First-principles data

Calculations on BaRaCaWO$_6$ in No. 216 with PBEsol+D3(BJ) yield a lowest zone-centre optic mode frequency (negative when imaginary) of -67.30 cm⁻¹, a relative permittivity ε$_r$ (electronic contribution, averaged over directions) of 4.626, a direction-averaged n(0) of 2.151 and a birefringence Δn (n$_e$ − n$_o$) of 0.000.